Q: What does PET-OMat-S+D3(BJ) (machine-learned potential) give for a neutral selenium-on-gallium antisite (next to 1 Ga and 3 S) in Ga2SeS (space group P-6m2, No. 187) (32-site supercell, all Δμ = 0 relative to the elemental phases)?
A: The formation energy is 2.5 eV.

Task: estimate the DFT (PBE) result for the neutral lithium interstitial in LaYH6O6 (space group P-6, No. 174) (28-site supercell, all Δμ = 0 relative to the elemental phases) (remark: doubtful: it includes the strain energy of another functional's geometry).
Answer: formation energy 0.7 eV

Task: estimate the PBEsol+D3 result for a neutral Ga vacancy in GaAl3O6 (space group R3) (40-atom cell, from the pure elements) (remark: doubtful: it includes the strain energy of another functional's geometry).
Answer: formation energy 9.4 eV

Task: estimate the PET-OMat-S (machine-learned potential) result for a neutral nitrogen-site vacancy (site 4 of 4) in Ge3Si3N8 (space group Imm2, No. 44) (28-site supercell, all Δμ = 0 relative to the elemental phases).
Answer: formation energy 3.4 eV

Q: What does DFT (PBE) give for a neutral cadmium-site vacancy (next to 3 S and 1 Te) in Cd3SSeTe (space group P3m1, No. 156) (36-site supercell, all Δμ = 0 relative to the elemental phases)?
A: The formation energy is 3.0 eV.

Task: estimate the MACE-MPA-0 (machine-learned potential) result for a neutral iodine-on-silver antisite in CsAg2I3 (space group Cmcm, No. 63) (24-site supercell, all Δμ = 0 relative to the elemental phases).
Answer: formation energy 0.3 eV

Task: estimate the DFT (PBEsol) result for a neutral Cu interstitial in Cd3Ga2O6 (space group Cm) (33-atom cell, from the pure elements).
Answer: formation energy 0.1 eV

Q: What does DFT-LDA give for a neutral carbon-site vacancy in Hf2Ti2CN3 (space group R3m, No. 160) (32-site supercell, all Δμ = 0 relative to the elemental phases) (remark: doubtful: it includes the strain energy of another functional's geometry)?
A: The formation energy is 1.7 eV.

Q: What does PET-OMat-S (machine-learned potential) give for a neutral silicon-site vacancy (next to 2 Pd, 4 Pt and 2 Si) in Pt3PdGeSi3 (space group Pm, No. 6) (32-site supercell, all Δμ = 0 relative to the elemental phases)?
A: The formation energy is 1.2 eV.

Q: What does DFT (PBE) give for the neutral hydrogen interstitial in Ge3Si13 (space group Cm, No. 8) (supercell of 32 atoms, under germanium-rich conditions) (remark: doubtful: it includes the strain energy of another functional's geometry)?
A: The formation energy is 1.5 eV.

Q: What does PBEsol+D3(BJ) give for a neutral selenium-site vacancy (site 5 of 5) in Bi6TeSe5 (space group P3m1, No. 156) (36-site supercell, all Δμ = 0 relative to the elemental phases) (remark: doubtful: it includes the strain energy of another functional's geometry)?
A: The formation energy is 2.0 eV.

Task: estimate the MACE-MPA-0 (machine-learned potential) result for a neutral Hf vacancy (site 1 of 3) in Hf5ZrN6 (space group P2/m) (24-atom cell, from the pure elements).
Answer: formation energy 2.4 eV

Task: estimate the DFT (PBEsol) result for a neutral hafnium-site vacancy in HfZr3CN3 (space group Pmmm, No. 47) (32-site supercell, all Δμ = 0 relative to the elemental phases).
Answer: formation energy 3.7 eV

Q: What does r2SCAN+rVV10 give for a neutral oxygen-site vacancy (site 11 of 11) in tantalum(V) oxide (Ta2O5) (space group Cm, No. 8) (supercell of 42 atoms, under tantalum-rich conditions) (remark: doubtful: it includes the strain energy of another functional's geometry)?
A: The formation energy is 0.7 eV.

Q: What does PET-MAD-S 1.6 (machine-learned potential) give for a neutral carbon-site vacancy (3-fold site) in GeSi3C3Sn (space group Pmm2, No. 25) (32-site supercell, all Δμ = 0 relative to the elemental phases)?
A: The formation energy is 2.1 eV.

Q: What does DFT (PBEsol) give for a neutral zinc-on-palladium antisite in L10 PdZn (space group P4/mmm, No. 123) (supercell of 32 atoms, under zinc-rich conditions)?
A: The formation energy is 0.2 eV.